DFT results

r2SCAN+rVV10//rev-vdW-DF2 predicts that the loss of one Cl atom from adsorbed SiCl₂F₂ to the Co/Si-terminated CoSi(100) surface, leaving SiClF₂* and Cl* (remark: the same calculation in rev-vdW-DF2 missed its lab check; DFT didn't follow the whole path; the slab's lower magnetic state isn't used) has a transition-state level on the energy profile, with the gas-phase reactant as zero of -0.32 eV. r2SCAN-D4//ωB97X-D3(BJ) gives dissociative electron attachment to gas-phase ZrCl₂(NH₂)₂ yielding Cl⁻ and ZrCl(NH₂)₂ (remark: not checked against measurements) a thermochemical threshold Eth(0 K) of 1.52 eV. r2SCAN+rVV10 gives perovskite-phase SrZrO₃ ((110) epitaxial film at a biaxial misfit strain of 0%, P1̄ phase) (remark: not checked against measurements) an O weight at the valence band maximum (VBM) of 0.95, a fractional contribution of zirconium to the conduction band edge of 0.85, a fractional contribution of strontium to the conduction band edge of 0.09 and a fractional contribution of oxygen to the conduction band edge of 0.07. r2SCAN with HSE06 band edges predicts that the Fe interstitial (Feᵢ) in carbon (Fd3̄m) (growth conditions chosen to minimise the dopant's formation energy, Fe chemical potential 0 eV referenced to the element) (remark: a lower state may be missing; an unsure finite-size correction; not checked against measurements) has a defect formation energy ΔHD,q (q = +2, EF = EV) of 13.10 eV. ωB97M-V//ωB97X-D3(BJ) predicts that the gas-phase DI channel e⁻ + RhFCl₂ → 2e⁻ + RhCl₂⁺ + F (remark: not checked against measurements; a ground state's spin is unsure) has a thermochemical threshold Eth(0 K) of 13.07 eV. RPA@PBEsol//r2SCAN+rVV10 predicts that Ru(0001) with adsorbed MoF₆ and no other surface species or termination layer (associative (non-dissociative) adsorption at 0.99 nm⁻²) (remark: not checked against measurements; at best metastable, as a reacted form is lower in r2SCAN+rVV10) has an electronic adsorption energy ΔE_ads, exothermic negative of -1.76 eV. r2SCAN+rVV10 gives the reaction O-H* + SiMe3(NMe2) → O-SiMe2(NMe2)* + CH4 (first ligand exchange) on α-cristobalite SiO2(101) with 4.9 single silanols per nm² (1.63 nm² cell) a Si-O internuclear distance across the new bond in the optimized product structure of 1.66 angstrom. GGA-PBEsol gives the Σ43 (335)[1-10] symmetric tilt grain boundary in fcc Ag (remark: the same calculation in r2SCAN missed its lab check; a lower structure may exist; may depend on the cell's size) a grain boundary energy of 0.471 J/m2. HSE06 gives interstitial H near the interface of amorphous SiO2 on amorphous InGaZnO4 (model 2) (5.0 Å into the amorphous InGaZnO4 from interface 1, bonded to 1 O at charge +1, bonded to 2 In at charge -1) (remark: one site in one model; shallow levels aren't counted) a charge state stable throughout the band gap of amorphous InGaZnO₄ of 1 e. r2SCAN+rVV10//rev-vdW-DF2 predicts that *CH₂CN → *CHCN + *H over W(110) (remark: the same calculation in rev-vdW-DF2 missed its lab check) has a barrier height from the adsorbed reactant to the transition state of 0.71 eV. GGA-PBEsol gives interstitial F in cubic BAs (F-43m) (in the lowest form on its migration path) (remark: a rival form or path lies close; not checked against measurements) a V_rel (q = -1, EF = VBM) of 10.4 Å3 and a relaxation volume of the defect with charge -1, electron chemical potential at the CBM of 11.6 Å3. rev-vdW-DF2 gives CC(CF₃)O* dissociation into CF₃CO* and C* on Ir(211) (remark: this method missed its lab check) a barrier height from the adsorbed reactant to the transition state of 0.98 eV.